Calculated properties

Sn_W + H adatom pair in a suspended 2H-WSe2 monolayer; HSE06 (remark: the same atoms are lower as another defect; such sites, shapes and spins missed their lab check); distance from the Sn atom to its nearest neighbour, Se (charge -1): 2.57 Å; Bader charge of the Sn atom (charge -1): 1.22 e; distance from the H atom to its nearest neighbour, Se (charge -1): 1.48 Å; height of the H atom above the sheet's outer atomic plane (charge -1): 1.17 Å; Bader charge of the H atom (charge -1): -0.09 e